Computed values

| crystal | space group | case | theory | remark | enthalpy of formation [eV per atom] | expt. |
|---|---|---|---|---|---|---|
| FeMnCl4 | C2/m, monoclinic | - | rVV10 | - | -1.05 | - |
| ordered Sn0.25Ge0.125Si0.625 | P1, triclinic | - | PET-OMAD-S (machine-learned potential) | - | 0.10 | - |
| ordered In0.5Ga0.5As | Pmc21, orthorhombic | - | PET-OMat-S (machine-learned potential) | - | -0.27 | - |
| Ti3SSe5 | - | free-standing 2D crystal | DFT-PBE | - | -1.03 | - |
| CdHgCl4 | C2/m | sheet, 1 layer | PBE+D3(BJ) | - | -0.91 | - |
| PdAg3 | I4/mmm | - | DFT (LDA) | doubtful: it includes the strain energy of another functional's geometry | 0.02 | - |
| 2H-gallium monosulfide | - | - | PET-OMAD-S+D3(BJ) (machine-learned potential) | - | -0.74 | formation enthalpy = -209.3 kJ/mol (298 K) |
| ZnMg2 | C2/c, monoclinic | - | WC | doubtful: it includes the strain energy of another functional's geometry | -0.02 | - |
| Ga2NAs | P3m1, trigonal | - | DFT (r2SCAN) | - | -0.18 | - |
| Li2AgSb | Cmcm | - | PET-OMat-S (machine-learned potential) | - | -0.42 | - |
| cementite-type Pd3P | - | - | PW91 | doubtful: it includes the strain energy of another functional's geometry | -0.45 | - |
| Pt2Cu3La | P6/mmm, hexagonal | - | DFT (r2SCAN) | - | -0.58 | - |
| Bi2Fe2CuAu | P-4m2, tetragonal | - | DFT-PBE | - | 0.31 | - |
| luzonite-type In0.25Ga0.75P | - | - | DFT-PBE | - | -0.36 | - |
| Cd4LaNaP4 | P2/m, monoclinic | - | SevenNet-0 (machine-learned potential) | - | -0.51 | - |
| HfTi2Co3Ge2Si | Pm | - | DFT-PBEsol | - | -0.74 | - |
| PtZrS2Se2 | Pm, monoclinic | free-standing 2D crystal, number of layers: 1 | DFT (r2SCAN) | doubtful: it includes the strain energy of another functional's geometry | -0.97 | - |
| ordered PbS0.25Se0.25Te0.5 | C2/m, monoclinic | - | PET-OMAD-S (machine-learned potential) | - | -0.45 | - |
| Pb3CSe | P3m1 | sheet, 1 layer | rev-vdW-DF2 | - | 0.55 | - |
| ordered AlAs0.5Sb0.5 | Pmn21, orthorhombic | - | DFT-PBE | - | -0.30 | - |
| InAl2ScO6 | Cm, monoclinic | - | MACE-MPA-0 (machine-learned potential) | - | -2.81 | - |
| SnPbSr2O6 | C2/m, monoclinic | - | DFT-PBE | - | -1.96 | - |
| ThAl3 | P63/mmc | - | DFT (LDA) | - | -0.39 | formation enthalpy = -26.7 kcal/mol (298 K) |
| Ga2S2Se | Cc, monoclinic | - | DFT-PBEsol | - | -0.64 | - |
| CdLi2GeS4 | Pmn21, orthorhombic | - | DFT (r2SCAN) | doubtful: it includes the strain energy of another functional's geometry | -1.02 | - |
| Li3PSeS3 | Cm, monoclinic | - | PET-OMat-S+D3(BJ) (machine-learned potential) | - | -0.98 | - |
| Ti3Nb3Bi2 | R32 | - | DFT (r2SCAN) | doubtful: it includes the strain energy of another functional's geometry | -0.11 | - |
| Si9C | Imm2, orthorhombic | - | DFT (LDA) | doubtful: it includes the strain energy of another functional's geometry | 0.12 | - |
| Mg2SnO4 | Pbam | - | SevenNet-0 (machine-learned potential) | - | -2.26 | - |
| antipolar orthorhombic zirconium(IV) oxide | - | - | SevenNet-l3i5 (machine-learned potential) | - | -3.34 | ZrO2 (baddeleyite, P21/c): formation enthalpy = -258.2 kcal/mol, or -3.732 eV/atom |
| VTiO4 | Pc, monoclinic | - | DFT-PBEsol | - | -2.75 | - |
| ZrTi2VC2N2 | P2/m | - | DFT-PBE | - | -1.18 | - |